Simulation summary

monoclinic (P21/c) HfO2 with Lu on 12.5% of the cation sites and Ta on 12.5% of the cation sites, stress-free, one quasi-random Hf24Lu4Ta4O64 cell / r²SCAN+rVV10 (remark: not checked against measurements) / energy relative to the polar Pca21 phase -31.8 meV per formula unit